DFT results

| formula | symmetry | case | theory | result |
|---|---|---|---|---|
| K3LiPr4Pd24O32 | Imm2 | - | r2SCAN meta-GGA | formation energy -1.23 eV per atom |
| Ta4PtZn2 | P6/mmm | - | r2SCAN meta-GGA | volume 16.2 Å³ per atom |
| MoFeSi | F-43m | - | r2SCAN meta-GGA | volume 13.9 Å³ per atom |
| w-BAs | - | - | r2SCAN meta-GGA | change of the gap with temperature near 300 K at a fixed lattice, with r2SCAN's phonons -0.197 meV/K |
| Pr3AlN | Pm-3m | - | r2SCAN+rVV10 | bulk modulus 80 GPa |
| Li4Th2Bi2Te3 | R-3m | - | r2SCAN+D4 | formation energy -1.02 eV per atom |
| HgCdTeSe | R3m | interstitial hydrogen atom (H_{i}) | the study of a defect (r2SCAN, against HSE06's band edges) | defect's formation energy in mid-gap, under the growth that favours it 1.10 eV |
| Sn2GeS3 | Pnma | - | r2SCAN+rVV10 | calculated band gap 0.88 eV |
| TiAl2Ge | I4/mmm | - | r2SCAN meta-GGA | formation energy -0.32 eV per atom |
| KY2AuO4 | P-3m1 | - | r2SCAN, without spin-orbit coupling, averaged at 300 K, over all directions | mean hole mass 1.14 mₑ |
| PdCu4AgAu6 | Pmmm | - | r2SCAN meta-GGA | shear modulus 39 GPa; Young's modulus 107 GPa |
| MgCdZn2Te4 | I-42m | - | r2SCAN+rVV10 | volume 31.0 Å³ per atom |